First-principles data

DFT-PBEsol predicts that Mg2TiHfO6 (R3) (on the lattice of Mg2TiGeO6) has a lowest zone-centre optic mode frequency (negative when imaginary) of 177.5 1/cm, an average high-frequency dielectric constant of 4.366, a long-wavelength index of refraction (isotropic average) of 2.090 and a birefringence (ne − no) of -0.197.
PET-MAD-S 1.6 (machine-learned potential) gives Mg5Cd3Se8 (P222) a lowest zone-centre optic mode frequency (negative when imaginary) of 45.82 1/cm.
DFT-PBEsol gives trigonal AlBaSiH (#156) a lowest zone-centre optic mode frequency (negative when imaginary) of 145.3 1/cm.
rVV10 predicts that hexagonal BN (#187) has a lowest zone-centre optic mode frequency (negative when imaginary) of 47.02 1/cm.
MACE-MPA-0+D3(BJ) (machine-learned potential) predicts that hexagonal WMoS2Te2 (#187) (-1.5% equibiaxial strain in (0001)) has a lowest zone-centre optic mode frequency (negative when imaginary) of 15.58 1/cm.
GFN1-xTB (tight binding) gives InGa5As6 (P3m1) (-1% uniaxial strain along [0001]) a lowest zone-centre optic mode frequency (negative when imaginary) of 21.65 1/cm.
SevenNet-0 (machine-learned potential) gives ferroelectric NbLiO3 a lowest zone-centre optic mode frequency (negative when imaginary) of 134.2 1/cm.
DFT-PBEsol predicts that trigonal Al6PN5 (#157) has a lowest zone-centre optic mode frequency (negative when imaginary) of 195.8 1/cm, an average high-frequency dielectric constant of 5.618, a long-wavelength index of refraction (isotropic average) of 2.370 and a birefringence (ne − no) of 0.086.
PBE+D3(BJ) gives tetragonal CaHBr (#129) a lowest zone-centre optic mode frequency (negative when imaginary) of 84.73 1/cm.
DFT (r2SCAN) gives orthorhombic MoNa2O4 (#63) a lowest zone-centre optic mode frequency (negative when imaginary) of 34.43 1/cm.
PET-OMAD-S+D3(BJ) (machine-learned potential) gives rhombohedral Bi2SeTe2 (#160) a lowest zone-centre optic mode frequency (negative when imaginary) of 46.22 1/cm.
DFT-PBE gives Hf3ZrO8 (P-43m) (remark: doubtful) a lowest zone-centre optic mode frequency (negative when imaginary) of -131.4 1/cm.
CHGNet 0.3.0 (machine-learned potential) gives tetragonal Pd2BaP2 (#123) a lowest zone-centre optic mode frequency (negative when imaginary) of -78.11 1/cm.
PET-OMat-S (machine-learned potential) predicts that orthorhombic ZrHfN (#65) (uniaxially strained by +1% along [010]) has a lowest zone-centre optic mode frequency (negative when imaginary) of -81.93 1/cm.
MACE-MPA-0 (machine-learned potential) gives tetragonal VCrLa2O6 (#123) a lowest zone-centre optic mode frequency (negative when imaginary) of -60.29 1/cm.
DFT (r2SCAN) gives orthorhombic NbTaAs2 (#44) (-1% equibiaxial strain in (001)) a lowest zone-centre optic mode frequency (negative when imaginary) of 133.8 1/cm.